First-principles data

Within AMSET without the carriers' screening of phonons (r2SCAN's bands fitted to HSE06's, with spin-orbit coupling), Y2SeS2 (space group Immm) is found to have a mobility of holes at 600 K by AMSET of 6 cm²/(V s), a peak power factor with holes at 600 K by AMSET of 5.2 μW/(cm K²), a Seebeck coefficient with 10¹⁹ holes per cm³ at 600 K by AMSET of 427 μV/K, a peak figure of merit with holes at 600 K for an assumed lattice of 0.27, a mobility of holes at 600 K by AMSET along the second-best axis of 6 cm²/(V s) and a rate at which polar phonons scatter holes in the pure crystal at 600 K of 332.7 per ps.

monoclinic Cd1 Cu2 Ge1 S1 Se3 (space group Cm) was studied in AMSET without the carriers' screening of phonons (r2SCAN's bands fitted to HSE06's, with spin-orbit coupling), where its mobility of holes at 600 K by AMSET equals 40 cm²/(V s), its peak power factor with holes at 600 K by AMSET equals 27.3 μW/(cm K²), its Seebeck coefficient with 10¹⁹ holes per cm³ at 600 K by AMSET equals 410 μV/K, its peak figure of merit with holes at 600 K for an assumed lattice equals 0.81, its mobility of holes at 600 K by AMSET along the second-best axis equals 29 cm²/(V s) and its rate at which polar phonons scatter holes in the pure crystal at 600 K equals 59.5 per ps.

Within AMSET without the carriers' screening of phonons (r2SCAN's bands fitted to HSE06's, with spin-orbit coupling), rhombohedral Ge1 O3 Zr1 (space group R-3) is found to have a mobility of holes at 600 K by AMSET of 9 cm²/(V s), a peak power factor with holes at 600 K by AMSET of 2.0 μW/(cm K²), a Seebeck coefficient with 10¹⁹ holes per cm³ at 600 K by AMSET of 303 μV/K, a peak figure of merit with holes at 600 K for an assumed lattice of 0.11, a mobility of holes at 600 K by AMSET along the second-best axis of 11 cm²/(V s) and a rate at which polar phonons scatter holes in the pure crystal at 600 K of 236.8 per ps.

monoclinic Ag1 Cd2 Ga1 S2 Se2 (space group Cm) was studied in AMSET without the carriers' screening of phonons (r2SCAN's bands fitted to HSE06's, with spin-orbit coupling), where its mobility of holes at 600 K by AMSET equals 10 cm²/(V s), its peak power factor with holes at 600 K by AMSET equals 4.2 μW/(cm K²), its Seebeck coefficient with 10¹⁹ holes per cm³ at 600 K by AMSET equals 373 μV/K, its peak figure of merit with holes at 600 K for an assumed lattice equals 0.22, its mobility of holes at 600 K by AMSET along the second-best axis equals 4 cm²/(V s) and its rate at which polar phonons scatter holes in the pure crystal at 600 K equals 219.5 per ps.

monoclinic Ca4 Cu2 O7 (space group P21/c) was studied in AMSET without the carriers' screening of phonons (r2SCAN's bands fitted to HSE06's, with spin-orbit coupling), where its mobility of holes at 600 K by AMSET equals 2 cm²/(V s), its peak power factor with holes at 600 K by AMSET equals 1.6 μW/(cm K²), its Seebeck coefficient with 10¹⁹ holes per cm³ at 600 K by AMSET equals 436 μV/K, its peak figure of merit with holes at 600 K for an assumed lattice equals 0.09, its mobility of holes at 600 K by AMSET along the second-best axis equals 2 cm²/(V s) and its rate at which polar phonons scatter holes in the pure crystal at 600 K equals 383.2 per ps.

Within AMSET without the carriers' screening of phonons (r2SCAN's bands fitted to HSE06's, with spin-orbit coupling), tetragonal Ag2 Si1 Te4 Zn1 (space group I-4) is found to have a mobility of holes at 600 K by AMSET of 46 cm²/(V s), a peak power factor with holes at 600 K by AMSET of 17.4 μW/(cm K²), a Seebeck coefficient with 10¹⁹ holes per cm³ at 600 K by AMSET of 359 μV/K, a peak figure of merit with holes at 600 K for an assumed lattice of 0.62, a mobility of holes at 600 K by AMSET along the second-best axis of 43 cm²/(V s) and a rate at which polar phonons scatter holes in the pure crystal at 600 K of 64.7 per ps.

Within AMSET without the carriers' screening of phonons (r2SCAN's bands fitted to HSE06's, with spin-orbit coupling), orthorhombic As1 Ca3 N1 (space group Pnma) is found to have a mobility of holes at 600 K by AMSET of 12 cm²/(V s), a peak power factor with holes at 600 K by AMSET of 5.5 μW/(cm K²), a Seebeck coefficient with 10¹⁹ holes per cm³ at 600 K by AMSET of 330 μV/K, a peak figure of merit with holes at 600 K for an assumed lattice of 0.23, a mobility of holes at 600 K by AMSET along the second-best axis of 12 cm²/(V s) and a rate at which polar phonons scatter holes in the pure crystal at 600 K of 267.2 per ps.

Within AMSET without the carriers' screening of phonons (r2SCAN's bands fitted to HSE06's, with spin-orbit coupling), triclinic As1 In3 Se4 Zn1 (space group P1) is found to have a mobility of holes at 600 K by AMSET of 17 cm²/(V s), a peak power factor with holes at 600 K by AMSET of 11.5 μW/(cm K²), a Seebeck coefficient with 10¹⁹ holes per cm³ at 600 K by AMSET of 404 μV/K, a peak figure of merit with holes at 600 K for an assumed lattice of 0.48, a mobility of holes at 600 K by AMSET along the second-best axis of 14 cm²/(V s) and a rate at which polar phonons scatter holes in the pure crystal at 600 K of 131.2 per ps.

1T-hafnium disulphide (space group P-3m1) was studied in AMSET without the carriers' screening of phonons (r2SCAN's bands fitted to HSE06's, with spin-orbit coupling), where its mobility of holes at 600 K by AMSET equals 9 cm²/(V s), its peak power factor with holes at 600 K by AMSET equals 6.0 μW/(cm K²), its Seebeck coefficient with 10¹⁹ holes per cm³ at 600 K by AMSET equals 389 μV/K, its peak figure of merit with holes at 600 K for an assumed lattice equals 0.27, its mobility of holes at 600 K by AMSET along the second-best axis equals 3 cm²/(V s) and its rate at which polar phonons scatter holes in the pure crystal at 600 K equals 266.2 per ps.

cubic BeTe (beryllium telluride) (space group F-43m) was studied in AMSET without the carriers' screening of phonons (r2SCAN's bands fitted to HSE06's, with spin-orbit coupling), where its mobility of holes at 600 K by AMSET equals 111 cm²/(V s), its peak power factor with holes at 600 K by AMSET equals 20.4 μW/(cm K²), its Seebeck coefficient with 10¹⁹ holes per cm³ at 600 K by AMSET equals 339 μV/K, its peak figure of merit with holes at 600 K for an assumed lattice equals 0.74, its mobility of holes at 600 K by AMSET along the second-best axis equals 111 cm²/(V s) and its rate at which polar phonons scatter holes in the pure crystal at 600 K equals 31.2 per ps.

orthorhombic CsNO3 (cesium nitrate) (space group Pmmn) was studied in AMSET without the carriers' screening of phonons (r2SCAN's bands fitted to HSE06's, with spin-orbit coupling), where its mobility of holes at 600 K by AMSET equals 0.0 cm²/(V s), its peak power factor with holes at 600 K by AMSET equals 0.4 μW/(cm K²), its Seebeck coefficient with 10¹⁹ holes per cm³ at 600 K by AMSET equals 634 μV/K, its peak figure of merit with holes at 600 K for an assumed lattice equals 0.02, its mobility of holes at 600 K by AMSET along the second-best axis equals 0.0 cm²/(V s) and its rate at which polar phonons scatter holes in the pure crystal at 600 K equals 3300.2 per ps.

cubic Rh1 Sc1 Te1 (space group F-43m) was studied in AMSET without the carriers' screening of phonons (r2SCAN's bands fitted to HSE06's, with spin-orbit coupling), where its mobility of holes at 600 K by AMSET equals 133 cm²/(V s), its peak power factor with holes at 600 K by AMSET equals 30.9 μW/(cm K²), its Seebeck coefficient with 10¹⁹ holes per cm³ at 600 K by AMSET equals 308 μV/K, its peak figure of merit with holes at 600 K for an assumed lattice equals 0.86, its mobility of holes at 600 K by AMSET along the second-best axis equals 133 cm²/(V s) and its rate at which polar phonons scatter holes in the pure crystal at 600 K equals 40.5 per ps.